Computed values

At the PBEsol level, the (100) monoclinic GaInO3 surface in C2/m (12.7-Å-thick slab) shows an E_surf of 0.51 J m⁻².